Simulation summary

Cs2RbMnO4 [Imm2] / GAM / total magnetic moment per atom 0.2 μB/atom
Fe<sub>3</sub>Co<sub>2</sub>Ni [P4mm, No. 99], (110) surface plane, 6.9 Å thick film / HISS / total magnetic moment per atom 2.3 μB/atom
CoAg<sub>2</sub>Cu<sub>3</sub> [P-3m1, No. 164], (10-10) surface plane, 4.6 Å thick film / r2SCAN / total magnetic moment per atom 0.3 μB/atom
Fe<sub>3</sub>Pt<sub>2</sub>Pd, slab model of the (101) surface, ~10 Å slab cut parallel to {301} of the tetragonal parent structure, with Co occupying the outermost Pt sites / HSE06 / total magnetic moment per atom 1.9 μB/atom
MgFe<sub>6</sub>Ge<sub>4</sub> [R-3m, No. 166], (0001) surface plane, 19.5 Å thick film / PBEsol / total magnetic moment per atom 0.9 μB/atom
Fe<sub>4</sub>AsPO<sub>11</sub> [P1, No. 1] / PBEsol (remark: not the ground state) / total magnetic moment per atom 1.1 μB/atom
L12 VNi<sub>3</sub> / LDA / total magnetic moment per atom 0.3 μB/atom
FeCr<sub>2</sub>Se<sub>4</sub> [C2/m, No. 12], (010) surface plane, 3.6 Å thick film / HSE12 / total magnetic moment per atom 1.4 μB/atom